Q: What does r2SCAN give for the yttrium selenide YSe2 [P2_1/c]?
A: The hole mass (along c) is 0.077 m_e, the hole mass (along b) is 0.19 m_e and the hole mass (along a) is 5.1 m_e.

Task: estimate the r2SCAN+U result for the cobalt platinum fluoride CoPtF6 [R-3].
Answer: hole mass (in the ab plane) 12 m_e and hole mass (along c) 7.5 m_e

Task: estimate the r2SCAN result for the gadolinium silver oxide GdAg2O4 [C2/c].
Answer: hole mass (at 18° from c) 5.3 m_e, hole mass (at 18° from the normal to the bc plane) 15 m_e and hole mass (along b) 49 m_e

Q: What does r2SCAN give for the cadmium gold oxide CdAuO2 [P-1]?
A: The hole mass (at 12° from the normal to the ac plane) is 0.94 m_e, the hole mass (at 13° from a) is 1.7 m_e and the hole mass (at 17° from [10−1]) is 2.9 m_e.

Q: What does r2SCAN+rVV10 give for Bi2CuS3 [P-1]?
A: The hole mass (at 15° from [11−1]) is 0.47 m_e, the hole mass (at 21° from the normal to the bc plane) is 0.94 m_e and the hole mass (at 12° from [011]) is 1.4 m_e.

Q: What does r2SCAN+rVV10 give for C3H7N3O4S [P2_1/c]?
A: The hole mass (at 8° from a) is 4.7 m_e and the hole mass (at 8° from the normal to the ab plane) is 7.9 m_e.

Q: What does r2SCAN give for the magnesium rhodium plutonium oxide MgRhPuO6 [P-31c]?
A: The hole mass (in the ab plane) is 2.2 m_e and the hole mass (along c) is 40 m_e.

Task: estimate the r2SCAN+U result for the magnesium vanadium fluoride MgVF5 [P2_1/c].
Answer: hole mass (along c) 30 m_e